When ordered Sn0.25Ge0.625Si0.125 (P3m1) (sheared by +3.38% between the [11-20] and [1-100] axes) is calculated with GFN1-xTB (tight binding), the strain energy is 2.078 meV per atom and the tangential stress is 0.685 GPa.
We ran AM05 on ScGaB2N4 (Amm2) (+1% uniaxial strain along [010]) and found that its strain energy is 0.894 meV per atom and its uniaxial stress σ (positive in tension) is 3.380 GPa.
We ran PBE on WGeSiO6 (P2) (-1.5% uniaxial strain parallel to [001]) and found that its strain energy is 0.531 meV per atom and its uniaxial stress σ (positive in tension) is -0.530 GPa.
We ran PBE+D3(BJ) on InGaPSb (Pmm2) (+2% biaxial strain in the (001) plane, other dimensions held) and found that its strain energy is 7.545 meV per atom and its mean biaxial stress (tension positive) is 2.345 GPa.
We ran optB88-vdW on BaPbSn2O6 (Amm2) (+3% biaxial strain in the (001) plane) and found that its strain energy is 20.08 meV per atom and its mean biaxial stress (tension positive) is 6.812 GPa.
We ran SevenNet-l3i5 (machine-learned potential) on intermetallic MoCo2Al (Fm-3m) (+3% uniaxial strain parallel to [001]) and found that its strain energy is -2.388 meV per atom and its uniaxial stress σ (positive in tension) is -2.194 GPa.
When intermetallic MnPtNi2 (Pmmm) (+0.5% uniaxial strain parallel to [001]) is calculated with PET-OMat-S (machine-learned potential), the strain energy is 0.194 meV per atom and the uniaxial stress σ (positive in tension) is 0.975 GPa.
When Ag2S (Cmcm) (-1.2% biaxial strain in the (100) plane) is calculated with PBEsol, the strain energy is 0.492 meV per atom and the mean biaxial stress (tension positive) is -0.306 GPa.
When intermetallic NiCu9 (P-6m2) (-2% uniaxial strain parallel to [11-20]) is calculated with PBEsol (remark: doubtful), the strain energy is 3.563 meV per atom.
We ran SevenNet-l3i5 (machine-learned potential) on the titanium platinum nickel silicide Ti2PtNiSi2 (Pmn2_1) ((010) in-plane biaxial strain of +1.5%) and found that its strain energy is 4.824 meV per atom and its mean biaxial stress (tension positive) is 3.593 GPa.
We ran PET-OMat-S+D3(BJ) (machine-learned potential) on NbCoSn (F-43m) (+0.75% biaxial strain in the (001) plane) and found that its strain energy is 1.932 meV per atom and its mean biaxial stress (tension positive) is 2.399 GPa.
When the europium aluminum silicide EuAl2Si2 (P-3m1) (+0.5% uniaxial strain parallel to [0001]) is calculated with PET-OMat-S (machine-learned potential), the strain energy is 0.129 meV per atom and the uniaxial stress σ (positive in tension) is 0.382 GPa.
When the barium strontium zirconium oxide BaSrZr2O6 (Amm2) ((001) in-plane biaxial strain of +2%) is calculated with MACE-MPA-0 (machine-learned potential), the strain energy is 10.08 meV per atom and the mean biaxial stress (tension positive) is 5.182 GPa.
When TaSiC2 (P63mc) (+2.25% biaxial strain in the (0001) plane, other dimensions held) is calculated with PET-MAD-S 1.6 (machine-learned potential), the strain energy is 17.26 meV per atom and the mean biaxial stress (tension positive) is 9.537 GPa.
When SnGe2N4 (Imma) (-1% biaxial strain in the (001) plane) is calculated with PET-OMAD-S (machine-learned potential), the strain energy is 2.641 meV per atom and the mean biaxial stress (tension positive) is -3.800 GPa.
When Bi2Sb4Se2Te7 (Cm) ((100) in-plane biaxial strain of -3%) is calculated with PET-MAD-S 1.6+D3(BJ) (machine-learned potential), the strain energy is 11.82 meV per atom and the mean biaxial stress (tension positive) is -2.054 GPa.
We ran PET-MAD-S 1.6 (machine-learned potential) on Si4GeSn3 (R3m) (-1.6% biaxial strain in the (0001) plane) and found that its strain energy is 4.961 meV per atom and its mean biaxial stress (tension positive) is -1.970 GPa.
When the indium oxide In2O3 (C2/m) ((100) in-plane biaxial strain of +1%) is calculated with PET-OMAD-S+D3(BJ) (machine-learned potential), the strain energy is 1.966 meV per atom and the mean biaxial stress (tension positive) is 2.392 GPa.
When ordered Sc0.25In0.75N (Cm) ((001) in-plane biaxial strain of +1.6%) is calculated with PBEsol, the strain energy is 4.580 meV per atom and the mean biaxial stress (tension positive) is 3.107 GPa.
When Zn5SSe2Te2 (R3m) (+2.4% uniaxial deformation along [11-20], cell otherwise fixed) is calculated with PET-MAD-S 1.6 (machine-learned potential), the strain energy is 4.119 meV per atom and the uniaxial stress σ (positive in tension) is 2.217 GPa.
We ran PBEsol on the cadmium zinc molybdenum oxide CdZnMo2O8 (P2) ((100) in-plane biaxial strain of +0.8%) and found that its strain energy is 0.557 meV per atom and its mean biaxial stress (tension positive) is 1.497 GPa.
We ran MACE-MPA-0 (machine-learned potential) on Ba3Ru2O7 (I4/mmm) (-2% uniaxial strain along [001]) and found that its strain energy is 2.417 meV per atom and its uniaxial stress σ (positive in tension) is -2.632 GPa.
We ran LDA+U on the zinc oxide ZnO (P4/mmm) ((001) in-plane biaxial strain of -1%) and found that its strain energy is 6.169 meV per atom and its mean biaxial stress (tension positive) is -6.241 GPa.
We ran PET-OMAD-S (machine-learned potential) on ordered W0.5Mo1.5N (Cm) ((001) in-plane biaxial strain of -4.5%) and found that its strain energy is 74.27 meV per atom and its mean biaxial stress (tension positive) is -24.41 GPa.